Computed values

Formula  Symmetry  Functional  Result
Mg4Au  I4/m  r2SCAN  interband ε2 (0.5 eV) 83; interband ε2 (0.75 eV) 101; interband ε2 (1 eV) 56; interband ε2 (1.25 eV) 38; interband ε2 (1.5 eV) 30; interband ε2 (2 eV) 18
Nb2Ru5GaSi2  P4/mbm  r2SCAN  interband ε2 (3 eV) 24; interband ε2 (5 eV) 9.4
NiTi6N3  P21/m  r2SCAN  interband ε2 (3 eV) 14; interband ε2 (5 eV) 8.3
Sc2Ni3IrGe4  P-4m2  r2SCAN  interband ε2 (3 eV) 13; interband ε2 (5 eV) 9.6
La6Mg22Al  Fm-3m  r2SCAN  interband ε2 (3 eV) 11; interband ε2 (5 eV) 2.9
YCu4Al8Si  I4/mmm  r2SCAN  interband ε2 (3 eV) 27; interband ε2 (5 eV) 5.8
Au3Sn2Ge  Cmc21  r2SCAN  interband ε2 (3 eV) 10; interband ε2 (5 eV) 4.8
TaMnFe  Imma  r2SCAN  interband ε2 (0.5 eV) 33; interband ε2 (0.75 eV) 27; interband ε2 (1 eV) 41; interband ε2 (1.25 eV) 46; interband ε2 (1.5 eV) 42; interband ε2 (2 eV) 33
VNiZn2  P4/mmm  r2SCAN  interband ε2 (3 eV) 18; interband ε2 (5 eV) 6.9
Ca2Pd5Zn12  R-3m  r2SCAN  interband ε2 (0.5 eV) 123; interband ε2 (0.75 eV) 76; interband ε2 (1 eV) 49; interband ε2 (1.25 eV) 32; interband ε2 (1.5 eV) 23; interband ε2 (2 eV) 13
Ti2Ru3Ge  Cmmm  r2SCAN  interband ε2 (0.5 eV) 6.2; interband ε2 (0.75 eV) 10; interband ε2 (1 eV) 18; interband ε2 (1.25 eV) 20; interband ε2 (1.5 eV) 24; interband ε2 (2 eV) 28
YRh2Bi2  Pmmn  r2SCAN  interband ε2 (0.5 eV) 38; interband ε2 (0.75 eV) 33; interband ε2 (1 eV) 31; interband ε2 (1.25 eV) 24; interband ε2 (1.5 eV) 25; interband ε2 (2 eV) 20
Ca2Zn4InGe3  P-4m2  r2SCAN  interband ε2 (0.5 eV) 15; interband ε2 (0.75 eV) 14; interband ε2 (1 eV) 20; interband ε2 (1.25 eV) 16; interband ε2 (1.5 eV) 17; interband ε2 (2 eV) 21
LiHfAu  P4/nmm  r2SCAN  interband ε2 (0.5 eV) 48; interband ε2 (0.75 eV) 16; interband ε2 (1 eV) 13; interband ε2 (1.25 eV) 13; interband ε2 (1.5 eV) 16; interband ε2 (2 eV) 21
Zr4Cu3As8  P-4m2  r2SCAN  interband ε2 (0.5 eV) 31; interband ε2 (0.75 eV) 25; interband ε2 (1 eV) 27; interband ε2 (1.25 eV) 31; interband ε2 (1.5 eV) 28; interband ε2 (2 eV) 21
La2AgAu6  P-3m1  r2SCAN  interband ε2 (3 eV) 7.5; interband ε2 (5 eV) 9.0
La2Ni3AuGa4  P-4m2  r2SCAN  interband ε2 (0.5 eV) 92; interband ε2 (0.75 eV) 51; interband ε2 (1 eV) 27; interband ε2 (1.25 eV) 20; interband ε2 (1.5 eV) 18; interband ε2 (2 eV) 15
Ba2Pd6InAl  C2/m  r2SCAN  interband ε2 (0.5 eV) 44; interband ε2 (0.75 eV) 28; interband ε2 (1 eV) 18; interband ε2 (1.25 eV) 16; interband ε2 (1.5 eV) 17; interband ε2 (2 eV) 20
Ni2RuPdAl4  R-3m  r2SCAN  interband ε2 (0.5 eV) 41; interband ε2 (0.75 eV) 32; interband ε2 (1 eV) 36; interband ε2 (1.25 eV) 38; interband ε2 (1.5 eV) 22; interband ε2 (2 eV) 11
Ba2MgZn3Sn4  P-4m2  r2SCAN  interband ε2 (3 eV) 18; interband ε2 (5 eV) 5.5
CaCoP  P4/nmm  r²SCAN+rVV10  interband ε2 (3 eV) 5.9; interband ε2 (5 eV) 6.3
Ba2Au7Ga  P-4m2  r2SCAN  interband ε2 (3 eV) 7.5; interband ε2 (5 eV) 5.4
PuZnPN  R-3m  r2SCAN  interband ε2 (3 eV) 6.5; interband ε2 (5 eV) 12
BaMg12  I4/mmm  r2SCAN  interband ε2 (0.5 eV) 126; interband ε2 (0.75 eV) 72; interband ε2 (1 eV) 54; interband ε2 (1.25 eV) 57; interband ε2 (1.5 eV) 35; interband ε2 (2 eV) 14
Ni3Al15Ge4  Im-3m  r2SCAN  interband ε2 (0.5 eV) 39; interband ε2 (0.75 eV) 39; interband ε2 (1 eV) 40; interband ε2 (1.25 eV) 55; interband ε2 (1.5 eV) 52; interband ε2 (2 eV) 42
LaMgGeSi  I41/amd  r2SCAN  interband ε2 (3 eV) 16; interband ε2 (5 eV) 8.4
Ag5Al3  Pmm2  r2SCAN  interband ε2 (3 eV) 8.0; interband ε2 (5 eV) 3.7
Y4PtSe3  Cmmm  r2SCAN  interband ε2 (0.5 eV) 47; interband ε2 (0.75 eV) 29; interband ε2 (1 eV) 14; interband ε2 (1.25 eV) 8.2; interband ε2 (1.5 eV) 5.8; interband ε2 (2 eV) 4.3
RhIr2Zn8  Immm  r2SCAN  interband ε2 (3 eV) 11; interband ε2 (5 eV) 9.6
ScPtCu2  I4/mmm  r2SCAN  interband ε2 (0.5 eV) 23; interband ε2 (0.75 eV) 8.8; interband ε2 (1 eV) 8.6; interband ε2 (1.25 eV) 6.0; interband ε2 (1.5 eV) 7.8; interband ε2 (2 eV) 16
Mg3Pt4Al  P4/mmm  r2SCAN  interband ε2 (3 eV) 11; interband ε2 (5 eV) 5.0
PuAu2Zn3  P6/mmm  r2SCAN  interband ε2 (3 eV) 8.4; interband ε2 (5 eV) 7.8